At the r2SCAN level, BaSr3O4 [Cmmm] shows a highest phonon frequency of 456 cm-1, a highest longitudinal phonon frequency at gamma of 456 cm-1, a mean phonon frequency of 203 cm-1, a Debye temperature of the mean phonon frequency of 390 K, a widest phonon gap of 0 cm-1 and a zero point energy of 37.8 meV/atom.